Computed values

Task: estimate the SOGGA result for CuAgIn₄Sn₄ in Amm2 (remark: doubtful: the cell and its end members may not have kept one structure).
Answer: energy relative to the composition-weighted average of AgIn₂Sn₂ and CuIn₂Sn₂ in their Fmm2 forms 11.18 meV per atom